Calculations on KAlS₂ [C2/c, monoclinic] with HSEsol yield a volume of 24.1 Å³ per atom.

With r2SCAN, we obtain for ZnNiPt2O6 [Cmmm] a density of 9.57 g/cm³, an energy above competing phases of -4 meV/atom and a cohesive energy of 4.42 eV/atom.